Calculated properties

When WMoGeSi3 (Cm) (+2% biaxial strain in the (001) plane) is calculated with DFT-PBEsol, the distance from Mo to its farthest first-shell neighbor is 2.717 Å and the out-of-plane strain ε_⊥ for the (001) orientation is -0.928 %.
We ran DFT-PBEsol on MoFeAl₆ (C2/m) ((100) in-plane biaxial strain of +1.2%) and found that its distance from Mo to its farthest first-shell neighbor is 2.836 Å and its out-of-plane strain ε_⊥ for the (100) orientation is -0.756 %.
We ran DFT (r2SCAN) on Hf₂TiMoSi₄ (Pmmm) (under 4 GPa pressure) and found that its distance from Mo to its farthest first-shell neighbor is 2.898 Å and its relative volume variation is -2.805 %.
We ran PBE+D3(BJ) on TaMoS4 (Cm) (-0.75% biaxial strain in the (100) plane) and found that its distance from Mo to its farthest first-shell neighbor is 2.416 Å and its out-of-plane strain ε_⊥ for the (100) orientation is 0.234 %.
When Cr3WMo2N6 (Cm) (-2% uniaxial strain along [010]) is calculated with DFT-PBEsol, the distance from Mo to its farthest first-shell neighbor is 2.170 Å and the strain averaged over the two transverse directions is 0.484 %.
We ran DFT (r2SCAN) on HfZrMo₂Si₂ (Pmc2₁) ((001) in-plane biaxial strain of +0.8%) and found that its distance from Mo to its farthest first-shell neighbor is 2.746 Å and its out-of-plane strain ε_⊥ for the (001) orientation is -0.639 %.
We ran DFT-PBEsol on ordered W₀.₅Mo₀.₅O₃ (Amm2) ((001) in-plane biaxial strain of +2%) and found that its distance from Mo to its farthest first-shell neighbor is 1.914 Å and its out-of-plane strain ε_⊥ for the (001) orientation is -1.834 %.
When MoReS₂Se₂ (Cm) (uniaxial strain ∥ [010]: -0.8%) is calculated with PBE+D3(BJ), the distance from Mo to its farthest first-shell neighbor is 2.563 Å and the strain averaged over the two transverse directions is 0.198 %.